crystal  symmetry  case  theory  remark  result
GaAg2Sr  R-3m  -  r2SCAN  doubtful  density of states within about 0.4 eV of the Fermi level 0.431 states/eV per atom
CsCl-type AlNi  -  -  PBEsol  -  density of states within about 0.4 eV of the Fermi level 0.430 states/eV per atom
TiAg  P4/nmm  neutral C interstitial, 32-atom cell  r2SCAN  -  density of states within about 0.4 eV of the Fermi level 0.497 states/eV per atom
GeSiCSn  R3m  Ga atom occupying a Si lattice site, 1 in 7  PBEsol  -  density of states within about 0.4 eV of the Fermi level 0.111 states/eV per atom
Sn3TaSe8  -  Sb atom occupying a Sn lattice site (site 1 of 2) in a sheet, 1 in 6  r2SCAN+rVV10  -  density of states within about 0.4 eV of the Fermi level 0.163 states/eV per atom
InTiO3  R3c  -  PBE  -  density of states within about 0.4 eV of the Fermi level 0.494 states/eV per atom; spin polarisation near the Fermi level 51.58 %; largest spin moment on one atom 0.418 μB
Li2CSe3  P6_3/mcm  neutral Se interstitial, 36-atom cell  r2SCAN  -  density of states within about 0.4 eV of the Fermi level 0.126 states/eV per atom
In3Sb  Pmm2  -  PBE+SOC  -  density of states within about 0.4 eV of the Fermi level 0.429 states/eV per atom